DFT results

When Y at the symmetric Σ17 [001] tilt grain boundary with (530) boundary plane in bcc Mo (substituting on the most open Mo site, one solute atom per 0.87 nm²) is calculated with r²SCAN (remark: this method missed its lab check), the dopant or impurity segregation energy, bulk Mo substitutional site as zero (negative if trapped) is -1.41 eV.